{"formula": "Nb2PtAl3", "sg": "Cmmm", "case": "+2% biaxial strain in the (001) plane, other dimensions held", "xc": "DFT-PBEsol", "frequency of the lowest Γ-point optical mode (negative values denote imaginary frequencies) [cm⁻¹]": 54.26}
{"formula": "CoGe2", "sg": "Fm-3m", "case": "on the lattice of CoSi2", "xc": "DFT (r2SCAN)", "frequency of the lowest Γ-point optical mode (negative values denote imaginary frequencies) [cm⁻¹]": 254.4}
{"formula": "ordered Ga0.75Al0.25Sb", "sg": "P-43m, no. 215", "case": "at 4 gigapascals", "xc": "DFT (r2SCAN)", "remark": "doubtful: the differences between the cells may be largely numerical noise or rounding", "frequency of the lowest Γ-point optical mode (negative values denote imaginary frequencies) [cm⁻¹]": 46.51}
{"formula": "Na2TlPS4", "sg": "I-42m", "xc": "SG4", "frequency of the lowest Γ-point optical mode (negative values denote imaginary frequencies) [cm⁻¹]": 34.86, "direction-averaged optical dielectric constant": 5.070, "n∞ (orientational average)": 2.252, "linear birefringence (e-ray index minus o-ray index)": 0.173}
{"formula": "Ag2SnSe3", "sg": "Imm2, no. 44", "xc": "rev-vdW-DF2", "frequency of the lowest Γ-point optical mode (negative values denote imaginary frequencies) [cm⁻¹]": 29.66}
{"formula": "Ag2CdSnTe4", "sg": "I-42m, no. 121", "xc": "DFT (r2SCAN)", "frequency of the lowest Γ-point optical mode (negative values denote imaginary frequencies) [cm⁻¹]": 27.79, "mean κ_lat (T = 300 K) [W/m·K]": 1.529, "lattice thermal conductivity perpendicular to the c axis at 300 K [W/m·K]": 1.565, "phonon thermal conductivity along the c-axis at 300 K [W/m·K]": 1.455, "average lattice thermal conductivity of the isotopically pure crystal at 300 K [W/m·K]": 1.535}
{"formula": "Ti4CoPd", "sg": "P4/mmm, no. 123", "xc": "MACE-MPA-0 (machine-learned potential)", "frequency of the lowest Γ-point optical mode (negative values denote imaginary frequencies) [cm⁻¹]": 94.45}
{"formula": "RbAgH2Br4", "sg": "I222", "xc": "DFT-PBEsol", "frequency of the lowest Γ-point optical mode (negative values denote imaginary frequencies) [cm⁻¹]": 23.79, "direction-averaged optical dielectric constant": 3.395, "n∞ (orientational average)": 1.843}
{"formula": "LiRh2In", "sg": "Fm-3m, no. 225", "xc": "PBEsol+D3(BJ)-ATM", "frequency of the lowest Γ-point optical mode (negative values denote imaginary frequencies) [cm⁻¹]": 146.2}
{"formula": "TaNb2Sb3", "sg": "Imm2, no. 44", "xc": "DFT (r2SCAN)", "frequency of the lowest Γ-point optical mode (negative values denote imaginary frequencies) [cm⁻¹]": 42.32}
{"formula": "In3GaSeS3", "sg": "Pm, no. 6", "case": "-1% isotropic strain within the (001) plane", "xc": "DFT-PBEsol", "remark": "doubtful: it relaxed to a cell whose proportions differ from the given one's by over 8%", "frequency of the lowest Γ-point optical mode (negative values denote imaginary frequencies) [cm⁻¹]": 43.18}
{"formula": "Sc4Nb4Sn3Ge", "sg": "I4mm, no. 107", "xc": "DFT-PBEsol", "frequency of the lowest Γ-point optical mode (negative values denote imaginary frequencies) [cm⁻¹]": 80.09}
{"formula": "In4GaPSb4", "sg": "R3m, no. 160", "xc": "DFT (r2SCAN)", "frequency of the lowest Γ-point optical mode (negative values denote imaginary frequencies) [cm⁻¹]": 27.68}
{"formula": "Cd3Y6Al2In", "sg": "Immm, no. 71", "xc": "DFT (r2SCAN)", "frequency of the lowest Γ-point optical mode (negative values denote imaginary frequencies) [cm⁻¹]": 36.55}
{"formula": "Li6OTe2", "sg": "P-3m1, no. 164", "xc": "PBEsol+D4", "frequency of the lowest Γ-point optical mode (negative values denote imaginary frequencies) [cm⁻¹]": 94.05, "direction-averaged optical dielectric constant": 6.095, "n∞ (orientational average)": 2.469, "linear birefringence (e-ray index minus o-ray index)": 0.095}
{"formula": "SrCaAu2Zn", "sg": "Imm2", "case": "+2% uniaxial strain along [001]", "xc": "DFT (r2SCAN)", "frequency of the lowest Γ-point optical mode (negative values denote imaginary frequencies) [cm⁻¹]": 54.19}
{"formula": "Cs2MgI2Cl2", "sg": "I4/mmm, no. 139", "xc": "DFT (r2SCAN)", "frequency of the lowest Γ-point optical mode (negative values denote imaginary frequencies) [cm⁻¹]": 37.20, "direction-averaged optical dielectric constant": 2.986, "n∞ (orientational average)": 1.728, "linear birefringence (e-ray index minus o-ray index)": 0.010}
{"formula": "NiAs-type chromium(II) telluride", "sg": "P63/mmc, no. 194", "xc": "BEEF-vdW", "frequency of the lowest Γ-point optical mode (negative values denote imaginary frequencies) [cm⁻¹]": 95.62}
{"formula": "Ti4C2SbAs", "sg": "P-6m2, no. 187", "xc": "DFT-PBEsol", "frequency of the lowest Γ-point optical mode (negative values denote imaginary frequencies) [cm⁻¹]": 90.79, "phonon-limited basal-plane resistivity at 300 K [uOhm cm]": 24.01, "300 K lattice-scattering resistivity along c [uOhm cm]": 57.88, "e-ph coupling constant": 0.467, "electronic MFP λe (T = 300 K) [nm]": 4.881}
{"formula": "Sc6WO12", "sg": "R-3, no. 148", "case": "+3.6% shear, axes [1-100] and [0001]", "xc": "DFT (r2SCAN)", "frequency of the lowest Γ-point optical mode (negative values denote imaginary frequencies) [cm⁻¹]": 128.6}
{"formula": "KTl2InBr4", "sg": "P2/m, no. 10", "case": "-2.4% isotropic strain within the (100) plane", "xc": "DFT-PBEsol", "frequency of the lowest Γ-point optical mode (negative values denote imaginary frequencies) [cm⁻¹]": 14.97, "direction-averaged optical dielectric constant": 4.974, "n∞ (orientational average)": 2.230}
{"formula": "Cs2AgCl", "sg": "R3m, no. 160", "xc": "MACE-MPA-0 (machine-learned potential)", "frequency of the lowest Γ-point optical mode (negative values denote imaginary frequencies) [cm⁻¹]": 36.39}
{"formula": "Mg3GeS4", "sg": "I-42m, no. 121", "case": "fixed Mg3GeSe4 cell", "xc": "DFT (r2SCAN)", "frequency of the lowest Γ-point optical mode (negative values denote imaginary frequencies) [cm⁻¹]": 107.7, "direction-averaged optical dielectric constant": 4.726, "n∞ (orientational average)": 2.174, "linear birefringence (e-ray index minus o-ray index)": -0.036}
{"formula": "FrK4Br5", "sg": "Immm, no. 71", "case": "+3.6% [010] uniaxial strain", "xc": "DFT-PBEsol", "frequency of the lowest Γ-point optical mode (negative values denote imaginary frequencies) [cm⁻¹]": 23.71, "direction-averaged optical dielectric constant": 2.616, "n∞ (orientational average)": 1.617}
{"formula": "wurtzite InN", "sg": "P63mc", "case": "+1.5% shear strain between [1-100] and [0001]", "xc": "vdW-DF3-opt1", "frequency of the lowest Γ-point optical mode (negative values denote imaginary frequencies) [cm⁻¹]": 82.72}
{"formula": "MgZnSSe", "sg": "R3m", "xc": "DFT-PBEsol", "frequency of the lowest Γ-point optical mode (negative values denote imaginary frequencies) [cm⁻¹]": 38.24, "direction-averaged optical dielectric constant": 5.570, "n∞ (orientational average)": 2.360, "linear birefringence (e-ray index minus o-ray index)": -0.054}
{"formula": "trizinc divanadate", "sg": "P-1, no. 2", "xc": "DFT (r2SCAN)", "frequency of the lowest Γ-point optical mode (negative values denote imaginary frequencies) [cm⁻¹]": 61.71}
{"formula": "AlB2P3", "sg": "P3m1, no. 156", "xc": "DFT (LDA)", "frequency of the lowest Γ-point optical mode (negative values denote imaginary frequencies) [cm⁻¹]": 110.6}
{"formula": "Co4Mn3Fe", "sg": "Im-3m", "xc": "SevenNet-l3i5 (machine-learned potential)", "frequency of the lowest Γ-point optical mode (negative values denote imaginary frequencies) [cm⁻¹]": -109.5}
{"formula": "ordered In0.4Al0.6P", "sg": "I-4m2, no. 119", "xc": "DFT-PBEsol", "frequency of the lowest Γ-point optical mode (negative values denote imaginary frequencies) [cm⁻¹]": 57.28, "direction-averaged optical dielectric constant": 9.279, "n∞ (orientational average)": 3.046}
{"formula": "Y3AlN4", "sg": "R3m, no. 160", "xc": "MACE-MPA-0 (machine-learned potential)", "frequency of the lowest Γ-point optical mode (negative values denote imaginary frequencies) [cm⁻¹]": 41.92}
{"formula": "WAlO4", "sg": "Cmmm", "case": "-4.5% uniaxial strain along [001], other dimensions held", "xc": "PET-OMat-S (machine-learned potential)", "remark": "doubtful: it relaxed to a cell whose proportions differ from the given one's by over 8%", "frequency of the lowest Γ-point optical mode (negative values denote imaginary frequencies) [cm⁻¹]": 115.4}